Calculated properties

formula  space group  theory  atomic volume [A^3/atom]
Ga8Si48Te7  R3m  r²SCAN+D4  22.4